niobium rhodium arsenide (Nb3Rh2As2) (Pnma, #62) by r²SCAN+rVV10 => density 9.58 g/cc, E_hull (compound itself excluded from the hull) 73 meV atom⁻¹, atomization energy per atom 6.07 eV per atom, electronic DOS g(EF) 0.57 per eV per atom
GaSnNO4 (Pmn21, #31) by r²SCAN+rVV10 => volume 12.3 Å3/atom